Computed values

Calculations on Rb3In3RuO8 (rubidium indium ruthenium oxide) [R-3m, no. 166] with DFT-r2SCAN yield a mean atomic volume of 15.9 Å³/atom. Calculations on K6Br5Cl [C2/m, no. 12] with r²SCAN+rVV10 shifted to the HSE06 gap yield a direct absorption edge (α = 1 μm⁻¹) of 5.77 eV, a computed absorption onset relative to the band gap of 0.01 eV, a direct absorption edge (α = 10 μm⁻¹) of 6.55 eV, an absorption coefficient at 589 nm from direct transitions of 0.00 per μm and an ideal PCE at 0.5 μm absorber thickness (direct transitions only) of 0.0 %. With DFT-r2SCAN, we obtain for Rh3BSb [P-1] a volume-normalised absorption cross-section of a small spherical particle in water over 400–700 nm of 15 μm²/μm³ and a volume-normalised absorption cross-section of a small spherical particle in water over 700–1350 nm of 4.3 μm²/μm³. With DFT-r2SCAN, we obtain for K2Cd2IrO6 (potassium cadmium iridium oxide) [C2/m, no. 12] an average electron effective mass of 1.50 m₀. Calculations on YRh8P2 (yttrium rhodium phosphide) [C2/m, no. 12] with DFT-r2SCAN yield a principal component of the electric field gradient at the yttrium site of -3.92 ×10²¹ V/m², an yttrium electric field gradient (EFG) asymmetry parameter of 0.39, a principal component of the electric field gradient at the phosphorus site of -2.97 ×10²¹ V/m² and a phosphorus electric field gradient (EFG) asymmetry parameter of 0.60. Calculations on CaPt7Sb2P2 [I4/mmm, no. 139] with DFT-r2SCAN yield an intensity reflection coefficient at 450 nm of 59 %, an intensity reflection coefficient at 550 nm of 61 %, an intensity reflection coefficient at 633 nm of 57 % and an intensity reflection coefficient at 650 nm of 58 %. With DFT-r2SCAN, we obtain for intermetallic MnFeGa [I4mm, no. 107] a Mn magnetic moment of 3.48 Bohr magnetons, a Fe magnetic moment of 2.72 Bohr magnetons and a Ga magnetic moment of -0.12 Bohr magnetons. With r²SCAN+U, we obtain for Na2MgMn2O6 (sodium magnesium manganese oxide) [C2/m, no. 12] a Curie temperature of 26 K, a molecular-field ordering temperature of 66 K, a paramagnetic Curie–Weiss temperature of 66 K and a width of the magnon spectrum of 19 meV. With DFT-r2SCAN, we obtain for ZrMnSi2 (zirconium manganese silicide) [Immm, no. 71] a Bader volume averaged over Zr sites of 13.6 Å³, a Bader volume averaged over Mn sites of 11.9 Å³ and a Bader volume averaged over Si sites of 16.9 Å³. Calculations on K2TlUBr6 (potassium thallium uranium bromide) [C2/m, no. 12] with r²SCAN+U yield an E above hull of 56 meV/atom and a density ρ of 4.13 g/cm³. With DFT-r2SCAN, we obtain for intermetallic ScRhPtGa [I-4m2, no. 119] a n(Sc 3d) per atom summed over filled states of 1.8, a barycentre of the filled part of the Sc 3d band referenced to the Fermi energy of -3.06 eV, a n(Rh 4d) per atom summed over filled states of 8.4, a barycentre of the filled part of the Rh 4d band referenced to the Fermi energy of -2.66 eV, a n(Pt 5d) per atom summed over filled states of 8.9 and a barycentre of the filled part of the Pt 5d band referenced to the Fermi energy of -4.03 eV. With DFT-HSE06, we obtain for Y2NpO6 [P42/mnm] a computed band gap Eg of 3.72 eV.